r2SCAN+rVV10 run on trigonal GaSbSn2 (space group P3m1) finished: magnetization M = 0.00 μB per atom
r2SCAN+U run on orthorhombic Co4MnO5 (space group Imm2) finished: maximum local magnetic moment = 3.93 μ_B, spontaneous magnetization = 0.00 T, energy of the lowest non-ferromagnetic order relative to the ferromagnetic state = -115 meV per magnetic atom